The (100) surface of TlIn4I5 (Immm) (7.2 Å film) was studied in HSE03, where its calculated E_g^dir equals 1.617 eV.